Simulation summary

Crystal  Space group  Method  Result
tetragonal PdTa4  I4/mmm, tetragonal  r2SCAN  density 15.85 g/cm³; cohesive energy 7.28 eV atom⁻¹; electronic density of states at the Fermi level N(EF) 0.849 per eV per atom
monoclinic RuMg2Cl6  C2/m, monoclinic  r2SCAN+rVV10  density 3.15 g/cm³; cohesive energy 3.69 eV atom⁻¹
tetragonal ReBiCaO6  P-42_1m, tetragonal  r2SCAN  density 6.37 g/cm³; decomposition energy ΔEd (compound minus competing phases) 44 meV/atom; cohesive energy 5.24 eV atom⁻¹
tetragonal CoFe4As4  I4/m, tetragonal  r2SCAN  density 7.20 g/cm³; decomposition energy ΔEd (compound minus competing phases) 110 meV/atom; cohesive energy 3.92 eV atom⁻¹; electronic density of states at the Fermi level N(EF) 0.40 per eV per atom